crystal	space group	functional	phonon free energy at 50 K [meV atom⁻¹]	phonon free energy at 100 K [meV atom⁻¹]	phonon free energy at 200 K [meV atom⁻¹]	phonon free energy at 298 K [meV atom⁻¹]	phonon free energy at 600 K [meV atom⁻¹]	phonon free energy at 1000 K [meV atom⁻¹]
ScAuS2	R-3m	r²SCAN	36	31	11	-19	-153	-390